Computed values

- GaAs (gallium arsenide), tantalum dopant on a gallium site (Ta_Ga), charge 0, spin 1, about Td symmetry, nucleus: As with 4 Ga at 2.45 to 2.46 Å, 6.2 Å from the atom with the most spin, mean of 12 alike: HSE06 ⁷⁵As nuclear quadrupole coupling constant -2.04 MHz, asymmetry parameter η 0.64, spin-up minus spin-down electron count in the atom's Voronoi cell 0.003 electrons